Computed values

compound	system	method	remark	hydrogen binding energy relative to the interstitial 8.3 Å inside Si0.75Ge0.25, with the Fermi level at the valence band maximum of Si0.75Ge0.25 (positive if bound) [eV]	E_bind(H) w.r.t. H_i 8.3 Å into Si0.75Ge0.25, positive if bound, EF = E_midgap of Si0.75Ge0.25 [eV]	E_bind(H) w.r.t. H_i 8.3 Å into Si0.75Ge0.25, positive if bound, EF at CBM(Si0.75Ge0.25) [eV]
C on Si's site with added H near the interface of pseudomorphic Si0.75Ge0.25 on Si(001)	Si0.75Ge0.25 side of interface 1, d = 3.4 Å	DFT-HSE06	one site in one model; not checked against measurements	0.54	0.99	0.68